DFT results

PbGe4C (P3m1), on the lattice of SnGe4C / SCAN / calculated band-gap energy 0.00 eV
Ga2Al3N5 (I4/mmm), at 6 GPa / r²SCAN (remark: without LO-TO splitting) / maximum zone-center phonon frequency (no LO-TO splitting) 820 cm-1
MgMnSi (P4/nmm) / HSE06 / N(E) within ~0.4 eV of EF 0.289 states/eV per atom / electron spin polarization in an energy window around EF -18.65 % / largest atomic spin magnetic moment 4.135 μ_B
CsLiCdSe₂ (I4̄m2) / PBEsol / bulk modulus 25 GPa
MgCdZn4Se2Te4 (C222) / PET-OMAD-S (machine-learned potential) / atomic volume 27.8 A^3/atom
MgZr₂Ge (P4/mmm) / PET-MAD-S 1.6 (machine-learned potential) / atomic volume 19.6 A^3/atom
Cu₂CdSnS₂Se₂ (C2), +1.5% biaxial strain in the (001) plane / r²SCAN / minimum optical phonon frequency ω_min at the Γ point (imaginary modes negative) 54.66 cm-1
Li2BaCdSb2 (C2/m) / HSE06 / E_form -0.77 eV atom⁻¹
In₄NAs₃ (Amm2) / PBEsol / atomic volume 24.5 A^3/atom
KNa₂Au₃SbP (R3m), -0.8% biaxial strain in the (0001) plane / PBEsol / strain energy per atom 0.510 meV/atom / mean in-plane stress (negative in compression) -0.440 GPa
CaLa₂Zn (P4/mmm) / r²SCAN / N(E) within ~0.2 eV of EF 1.075 states/eV per atom / ⟨vF⟩ 2.553 10⁵ m/s
Ir₂CuZn₅ (I4/mmm), on the lattice of Ni2CuZn5 / r²SCAN / N(E) within ~0.2 eV of EF 0.363 states/eV per atom
SnPb3Cl8 (Cm) / SevenNet-l3i5 (machine-learned potential) / bulk modulus 16 GPa
Hf₂Se₃Te (P3m1), -2.25% uniaxial strain along [1-100] / rVV10 / N(E) within ~0.2 eV of EF 0.205 states/eV per atom / strain energy per atom 3.844 meV/atom / uniaxial stress σ (positive in tension) -1.919 GPa
BaNiZnBr₆ (P312) / HSE06 / magnetization M 0.22 μB/atom
MnPdPt₂O₆ (Cmmm) / AM05 (remark: not the ground state) / magnetization M 0.49 μB/atom